Calculated properties

C-type Y2O3, complex of silicon substituting for yttrium and silicon substituting for yttrium, charge +2, on the Y site with 6 O at 2.25 to 2.33 Å, atom: O with 1 Si at 1.69 Å and 3 Y at 2.43 to 2.54 Å, 1.7 Å from the defect
functional: r²SCAN ΔSCF
remark: such values missed their lab check
O 1s XPS chemical shift relative to the defect-free host: 1.66 eV
initial-state contribution to the O 1s core-level shift relative to the perfect crystal: 1.24 eV
core-hole screening component of the oxygen 1s XPS chemical shift vs. the defect-free crystal: 0.42 eV

orthorhombic-phase (100) Hf0.5Zr0.5O2 on top of a-SiO2, O atom (bonded to 1 Si at 1.64 Å, 1 Hf at 2.16 Å and 1 Zr at 2.20 Å; 3.1 Å from the defect's centre; 0.1 Å into the orthorhombic Hf0.5Zr0.5O2 from the interface) at an O vacancy with added 2 H (charge +2; at the interface) in a stack
functional: r²SCAN ΔSCF on HSE06 geometries
remark: atoms' shifts narrowly missed their lab check; one small model of the interface; the alloy is an ordered stand-in
O 1s core-level binding-energy shift relative to the mean line inside the defect-free orthorhombic Hf0.5Zr0.5O2: 1.19 eV

amorphous Ga2O3, O atom (neighbours Ga at 1.78 Å (which has 4 O), Ga at 1.81 Å (4 O); 3.04 Å from the defect) at an O vacancy with one H 2.5 Å away (charge -1; as H on metal; the missing O was bonded to 3 Ga; the metals nearest to the vacant site are Ga at 1.1 Å, Ga at 1.6 Å, Ga at 2.5 Å, Ga at 3.1 Å and Ga at 3.4 Å)
functional: r²SCAN ΔSCF
remark: not checked against measurements; a learned potential made the glass; metals trap two of the electrons; without the cell's charged background, about 0.2 eV higher per unit of positive charge
O 1s chemical shift in binding energy, referenced to the average of all O sites in the defect-free film: -0.88 eV

NH2/H-terminated Si(100)-(2×1) (one of each per dimer, all NH2 on the same side of the dimer row), O atom (bonded to 2 Si of the surface; O-surface Si 1.65 to 1.67 Å) of reacted RuO4 (split into ORu (on Si) and 3 × O (on Si)), coverage = 0.85/nm2
functional: PBEsol ΔSCF on r²SCAN+rVV10 geometries
remark: not checked against measurements; other products may be lower
ΔBE(O 1s) vs. O bonded to Ru in RuO4(g): -3.99 eV

cubic AlAs, complex of silicon substituting for aluminum and oxygen substituting for arsenic, charge 0, atom: O with 3 Al at 1.89 Å, part of the defect
functional: HSE06 ΔSCF on r²SCAN geometries
remark: such values missed their lab check; one k-point can split like atoms by about 0.3 eV
ΔEB(O 1s) relative to O_As (q = +1): -0.68 eV

nitrided SiO2 film on the polar 4H-SiC surfaces, O atom (bonded to 2 Si at 1.63 Å with an angle of 122°; 4.3 Å from the defect's centre; 3.1 Å into the amorphous SiO2 from the interface at the Si face (0001) of 4H-SiC) at an O vacancy (charge 0; 5.4 Å into the amorphous SiO2 from the interface at the C face (000-1) of 4H-SiC) in a stack
functional: HSE06 ΔSCF
remark: atoms' shifts narrowly missed their lab check; one small model of the interface
XPS binding-energy shift of O 1s from the same atom's defect-free value: -0.06 eV

gaseous ozone (O3), O atom (bonded to 2 O), isolated molecule
functional: CCSD(T) with a fixed core hole on r²SCAN+rVV10 geometries
XPS chemical shift of O 1s vs. O bonded to 2 H in H2O(g): 6.59 eV

amorphous oxide of In and Ga in the atomic ratio 1:5, O atom (neighbours Ga at 1.79 Å (which has 4 O), In at 2.00 Å (4 O); 2.5 Å from the defect) at an O vacancy (charge +2; the missing O was bonded to 4 Ga; nearest metals Ga at 2.2 Å, Ga at 2.3 Å, Ga at 3.1 Å, Ga at 3.1 Å and Ga at 3.1 Å)
functional: r²SCAN ΔSCF
remark: not checked against measurements; a learned potential made the glass; includes a lasting rearrangement of the glass; without the cell's charged background, about 0.2 eV higher per unit of positive charge
O 1s chemical shift in binding energy, referenced to the average of all O sites in the defect-free film: -1.01 eV